Within DFT (r2SCAN), Rh₂Sm₃ (R3̄) is found to have an imaginary part of the dielectric constant due to interband transitions at 0.5 eV of 78, an imaginary part of the dielectric constant due to interband transitions at 0.75 eV of 43, an imaginary part of the dielectric constant due to interband transitions at 1 eV of 32, an imaginary part of the dielectric constant due to interband transitions at 1.25 eV of 31, an imaginary part of the dielectric constant due to interband transitions at 1.5 eV of 25 and an imaginary part of the dielectric constant due to interband transitions at 2 eV of 27.